Calculated properties

At the r2SCAN level, N on O's site in amorphous In-Ga-Zn oxide (In:Ga:Zn = 3:1:1) (mean over sites) (remark: a learned potential made the glass; not checked against measurements, and a related check on crystals missed) shows an energy of reaction of ½N2 with the oxygen vacancy of charge 0 to give a filled site of charge -1 (Fermi level at the bottom of the conduction band, negative if energetically favourable) of 0.81 eV.